When CuNiMnO4 (P4122, no. 91) is calculated with r²SCAN+U, the shear elastic modulus is 66 GPa and the elastic modulus is 176 GPa. We ran r²SCAN+rVV10 on SrCdSnSe4 (Ama2, no. 40) and found that its shear elastic modulus is 18 GPa and its elastic modulus is 46 GPa. We ran r²SCAN+U on Cu3InO6 (Cmmm, no. 65) and found that its shear elastic modulus is 74 GPa and its elastic modulus is 197 GPa. When CaAu6Bi2 (P3m1, no. 156) is calculated with r2SCAN, the shear elastic modulus is 23 GPa and the elastic modulus is 65 GPa. When BaCu2O2 (I41/amd, no. 141) is calculated with r²SCAN+rVV10, the shear elastic modulus is 23 GPa and the elastic modulus is 64 GPa. We ran r²SCAN+rVV10 on Ge3SbTe6 (P21/m) and found that its shear elastic modulus is 14 GPa and its elastic modulus is 35 GPa. We ran r²SCAN+U on Al2VO5 (C2/c, no. 15) and found that its shear elastic modulus is 136 GPa and its elastic modulus is 341 GPa. We ran r²SCAN+rVV10 on ordered In0.125Al0.875Sb (F-43m, no. 216) and found that its shear elastic modulus is 31 GPa and its elastic modulus is 78 GPa.